Simulation summary

According to r2SCAN+rVV10, the silver cadmium scandium iodide AgCdScI6 (P1) has a me* of 1.89 m₀.
According to r2SCAN meta-GGA, the silver palladium oxide Ag2PdO2 (Immm) has a volumetric mass density of 8.61 g/cm^3 and an energy relative to the most stable decomposition products of 36 meV atom⁻¹.
At the r2SCAN+rVV10 level, the calcium gallium aluminum arsenide CaGaAlAs2 (P6_3mc) shows a cell volume per atom of 22.8 A^3/atom.
According to r2SCAN+rVV10, CsLiHf2S5 (Cm) has a low-frequency dielectric constant of 14.4.
At the phonons alone in r2SCAN, at 300 K level, V2GaC (P63/mmc) shows an electron MFP at 300 K of 5.8 nm.
According to r2SCAN meta-GGA, the magnesium gold antimonide MgAuSb (F-43m) has an electrical resistivity at 300 K of 27.0 uOhm cm.
According to r2SCAN+rVV10, Zn2GaAsTe2 (Imm2) has a cell volume per atom of 26.2 A^3/atom.
At the HSE06 hybrid DFT level, KHoTi2O6 (Pmn21) (remark: 4f levels left out) shows a computed minimum direct band gap of 3.91 eV.
According to HSE06 hybrid DFT, Mg4H7F (Cm) has a computed E_gap of 5.77 eV.
According to r2SCAN meta-GGA, Tl2GeI4 (P21212) has a high-frequency dielectric constant ε∞ of 6.08.
At the r2SCAN meta-GGA level, Tc6CoGe (P-6m2) shows a computed E_gap of 0.00 eV.
According to r2SCAN meta-GGA, the radium calcium lead fluoride RaCaPb2F8 (I-4m2) has a computed E_gap of 5.04 eV.
According to r2SCAN+rVV10, from the optical spectrum, CuHg2Se (R-3m) has a plasma frequency of the Drude term of 4.39 eV.
At the r2SCAN meta-GGA level, the scandium hafnium zirconium nitride ScHf2ZrN4 (P4/mmm) shows a heat of formation of -2.01 eV/atom.
At the DFT (PBEsol) level, CeOsPN (P4/nmm) shows a 300 K nanowire resistivity for a square cross section 8 nm on a side of 33.7 uOhm cm.
At the r2SCAN+rVV10 level, the lithium antimonide Li8Sb3 (Immm) shows a volumetric mass density of 3.40 g/cm^3, an energy relative to the most stable decomposition products of 25 meV atom⁻¹, a cohesive energy of 2.63 eV/atom and a density of states at the Fermi level of 0.29 per eV per atom.